Computed values

At the r²SCAN level, As₃Sc₄Se (#65) (face: (2 0 1)) shows a surface energy of the lowest termination of (201) of 0.67 J/m² and a work function of the lowest termination of (201) of 3.66 eV.